Simulation summary

When a beryllium–beryllium defect pair (Be_{Al}–Be_{Al}) in AlN (charge -1, spin 1/2, about Cs symmetry, nucleus: N with 1 Be at 1.73 Å and 3 Al at 1.88 to 1.90 Å, 3.29 Å from the atom with the most spin, mean of 2 alike) is calculated with r2SCAN on HSE06 geometries, the ¹⁴N quadrupole coupling constant e²qQ/h is -0.37 MHz and the Voronoi spin population of the atom is 0.021 electrons.